Q: What does transition-state theory on HSE06-D3(BJ)//r2SCAN+rVV10 with a CCSD(T) cluster correction give for the reaction O-Si(SiCl3)Cl2* + NH3 → O-SiCl2(NH2)* + SiHCl3 (co-reactant's ligand exchange; following O-H* + Si2Cl6 → O-Si(SiCl3)Cl2* + HCl; the grafted Si is bonded to one O of the surface; SiCl3 = trichlorosilyl) on α-cristobalite SiO2(101) with 4.9 single silanols per nm² (1.63 nm² cell) (remark: r2SCAN+rVV10 missed its lab check on barriers)?
A: The log10 of the rate constant (s⁻¹) for reaction from the adsorbed state at 300 °C is 2.7 and the log10 of the rate constant (s⁻¹) for reaction from the adsorbed state at 400 °C is 4.2.